We ran PBEsol on HSE06 geometries on rhodium incorporated on the magnesium sublattice (Rh_Mg) in periclase (MgO) (charge 0, spin 1/2, about D4h symmetry, nucleus: O with 5 Mg at 2.09 to 2.13 Å and 1 Rh at 2.12 Å, 2.12 Å from the atom with the most spin, mean of 4 alike) and found that its isotropic ¹⁷O hyperfine constant A_iso is -10.6 MHz, its anisotropic ¹⁷O hyperfine coupling constant b (A∥ = a + 2b) is -2.17 MHz, its ¹⁷O nuclear quadrupole coupling e²Qq/h is -3.90 MHz and its atomic spin population (Voronoi partitioning) is 0.009 electrons.
When an aluminum–silicon defect pair (Al_Ge–Si_Ge) in α-quartz GeO2 [#152] (charge 0, spin 1/2, about C1 symmetry, nucleus: O with 1 Ge at 1.82 Å and 1 Al at 1.87 Å, with the most spin) is calculated with PBEsol on HSE06 geometries (remark: HSE06, which gave the structure, may spread the hole too far), the isotropic ¹⁷O hyperfine constant A_iso is -19.2 MHz, the anisotropic ¹⁷O hyperfine coupling constant b (A∥ = a + 2b) is -80.5 MHz, the ¹⁷O nuclear quadrupole coupling e²Qq/h is -6.35 MHz and the atomic spin population (Voronoi partitioning) is 0.546 electrons.